First-principles data

Pd3Ir2NiSi3 (Pm) by DFT (PBEsol) -> mean distance from the Ir site to its first shell of neighbours 2.672 Å
Ir$_3$Al$_4$ (C2/m) by DFT (PBE) (remark: doubtful: the cell's symmetry or starting geometry may have kept it from a lower structure) -> mean distance from the Ir site to its first shell of neighbours 2.621 Å